DFT results

| compound | space group | case | method | remark | result |
|---|---|---|---|---|---|
| Ti$_{4}$GaGe$_{7}$ | C2, No. 5 | $\mathrm{Si_{Ge}}$ (site 1 of 5), 1 out of 28 | r2SCAN+rVV10+SOC | doubtful: it includes the strain energy of another functional's geometry | substitution energy E$_{sub}$ -0.06 eV |
| Pu2O2S | P-3m1 | - | PBEsol+SOC | doubtful: the moment doesn't fit the electron count, so bands are partly filled on this k-mesh | maximum site-projected spin moment 4.550 Bohr magnetons; maximum magnitude of the site-projected orbital moment 2.122 Bohr magnetons |
| Pb$_{2}$CdS$_{3}$ | Imm2, No. 44 | (100) face, 4.2 Å thick layer | r2SCAN | - | electron affinity 3.20 eV |
| Cs2TeCl4Br2 | I4/mmm | (100) surface, 3.8 Å film | PBEsol | - | VBM depth below vacuum 6.31 eV |